hydroxylated α-cristobalite SiO₂(101) (4.9 OH/nm², single silanols), etch step (*O)3SnF + H2O(g) → (*O)2SnF(OH)···*OH (H2O adding across the Sn-O back bond; Sn in place of the reacting Si atom), simulation cell of 1.63 nm² | HSE06-D3(BJ)//r2SCAN+rVV10 (remark: not checked against measurements) | binding energy of the reactant to the surface (negative if bound) -0.87 eV | energy of reaction (infinitely separated reactants to product) -0.56 eV | ΔE_rxn (separated reactants → product, best site found) -0.62 eV
H-Si(111) surface with each top Si atom singly terminated, etch step (*Si)GeCl3 + H2O(g) → *SiH + GeCl3(OH)(g) (H2O breaking the last Ge-Si back bond), simulation cell of 1.15 nm² | r2SCAN+rVV10 (remark: not checked against measurements) | binding energy of the reactant to the surface (negative if bound) -0.26 eV | overall reaction energy (isolated reactants to isolated products) 0.50 eV | reaction energy from separated reactants to adsorbed products 0.20 eV | desorption energy E_des of the volatile product 0.30 eV
dimerized Si₀.₅Ge₀.₅(100)-(2×1) with all dimer atoms singly capped by chlorine, etch step (*Ge)2SiCl2 + HCl(g) → (*Ge)SiCl3 + *GeH (HCl breaking the Si-Ge back bond; once the site has reacted with 1 HCl), fourfold-coordinated Si, initially 2.05/2.07 Å from its Cl neighbors and 2.40/2.41 Å from its Ge neighbors, 2.41 Å bond dissociates, 1.22 nm² simulation cell | RPBE//r2SCAN+rVV10 (remark: not checked against measurements; includes the strain of a crowded layer; one random arrangement of the alloy) | binding energy of the reactant to the surface (negative if bound) 0.08 eV | ΔE_rxn (separated reactants → product, best site found) 0.15 eV
4H-SiC(0001̄):H, reaction SiHCl(g) + H* → SiH2Cl* (insertion in a surface bond) at a surface C atom, A = 0.98 nm² per surface cell | HSE06-D3(BJ)//r2SCAN+rVV10 (remark: not checked against measurements) | binding energy before reaction (negative if bound) -0.54 eV | E_rxn (product vs. separated reactants) -2.76 eV